Within WC, B2 FeSi (ε_biax = +2% in the (111) plane) is found to have a volume of 11 A^3/atom. CuZn3Te4 in P-43m (-2% biaxial strain in the (110) plane) was studied in GGA-PBEsol, where its volume equals 26 A^3/atom.